Calculated properties

## triclinic C8H10Br2CdN6O2 (space group P-1)
r²SCAN+rVV10 shifted to the HSE06 gap results
direct-transition absorption onset at α = 1 × 10⁴ cm⁻¹: 4.60 eV
theoretical absorption onset relative to the band gap: 0.07 eV
direct-transition absorption onset at α = 10 × 10⁴ cm⁻¹: 4.61 eV
optical absorption coefficient for vertical transitions at a wavelength of 589 nm: 0.00 per μm
ideal solar conversion efficiency of a 0.5 micron thick PV cell without phonon-assisted absorption: 0.0 %

## Ca2Au3Zn4Ge (space group P-4m2)
DFT-r2SCAN results
reflectance dip wavelength: 700 nm
reflectivity at the dip wavelength: 67 %